| Compound | System | Method | Remark | ν_imag (rest of the glass frozen) [cm⁻¹] | d(Si–O) between the attacked and leaving atoms [angstrom] | Internuclear distance r between the attacked silicon and the oxygen of the attacking molecule [angstrom] | Distance between the attacking molecule's oxygen and the transferring hydrogen [angstrom] | d(O_leaving–H_transferred) [angstrom] |
|---|---|---|---|---|---|---|---|---|
| amorphous SiO_x (x = 1.5) in a supercell of composition Si44O66 | reaction Si-O + H2O → Si-OH + H-O of one molecule with one Si-O bond, at the top of the reaction barrier for one typical 1.63 Å bond, first shell of attacked Si: 4 O, of departing O: 2 Si, starting angle at O 156° | r2SCAN+rVV10 | the glass is a bond-switching model | 424 | 1.97 | 1.80 | 1.28 | 1.12 |